Calculated properties

Within r2SCAN+D4, the (010) surface of Zn$_3$SeTe$_2$ (space group Cc, monoclinic) (12.6-Å-thick slab) is found to have an electron affinity of 3.43 eV.

The (010) surface of Sc2Te3 (space group C2/m) (6.1 Å film) was studied in LDA, where its electron affinity equals 4.34 eV.

Within HISS, the (11$\bar{2}$0) surface of GaIn$_3$ScN$_5$ (space group R3m, rhombohedral) (6.9-Å-thick slab) is found to have an electron affinity of 3.48 eV.

Within MS0, the (110) surface of Cd$_2$SPo (space group I$\bar{4}$2d, tetragonal) (8.9-Å-thick slab) is found to have an electron affinity of 4.09 eV.